Calculations on Rb3Ta(O2)4 [I-42m] with r²SCAN yield a cohesive energy with spin-orbit coupling of 4.27 eV/atom. With r2SCAN+U, we obtain for tetragonal MnZnSi₄O₁₀ [P4/ncc] a density of 3.33 g/cm³. With r²SCAN, we obtain for monoclinic Al₂Cu₄Sr₃ [C2/m] a mean Bader basin volume (Sr) of 21.5 Å³, a mean Bader basin volume (Cu) of 24.8 Å³ and a mean Bader basin volume (Al) of 20.8 Å³. With r2SCAN+rVV10, we obtain for orthorhombic Ag₂SbSe₂S [Cmc2₁] a nearest neighbours (Sb–S) of 2.41 Å, a nearest neighbours (Ag–S) of 2.49 Å and a nearest neighbours (Ag–Se) of 2.58 Å.